Computed values

## Au₂V₃ (space group I4/mmm, #139), neutral vacant Au site, periodic cell with 25 atoms
MS0 results
D(E) averaged from about 0.4 eV below to about 0.4 eV above E_F: 0.791 states/eV per atom

## AuLa₂Mg₄Ni (space group Amm2, #38), (010) slab, film 11.0 angstroms in thickness
MACE-MPA-0 (machine-learned potential) results
surface energy γ: 0.85 J/m²

## barium hafnium sulfide (space group R3̄c, #167), (101̄0) slab, film 8.1 angstroms in thickness
r2SCAN results
E_vac − E_CBM: 3.99 eV

## C₂Hf₅N₄V (space group P3m1, #156), neutral Hf antisite on the vanadium site, 48-atom cell, chemical potentials of the pure elements
PET-OMat-S (machine-learned potential) results
formation enthalpy: -1.53 eV

## vacancy-ordered double perovskite Br₆K₂Ru, neutral vacant Ru site, periodic cell with 36 atoms
r2SCAN results
maximum local spin moment: 1.796 μ_B

## FeNbRu₂ (space group P4/mmm, #123), neutral vacant Nb site, 32-atom cell, chemical potentials of the pure elements
r2SCAN results
formation enthalpy: 3.12 eV

## Ag₂Ca₄Ga (space group R3̄m, #166), (101̄1) slab, film 4.4 angstroms in thickness
PBEsol results
surface energy γ: 0.71 J/m²

## Ga₂In₃Mg₄, thin (110)-oriented layer, thickness ≈ 8 Å, indices referred to the ordered cell
PBEsol results
D(E) averaged from about 0.2 eV below to about 0.2 eV above E_F: 0.408 states/eV per atom